First-principles data

isolated W adatom on Ag(110); GGA-PBEsol (remark: the same calculation in r2SCAN+rVV10 missed its lab check on barriers; the adatom is metastable, as it's lower once it enters or rearranges the surface); hopping diffusion barrier in the second easiest direction 1.613 eV; barrier for exchange with a surface atom 0.096 eV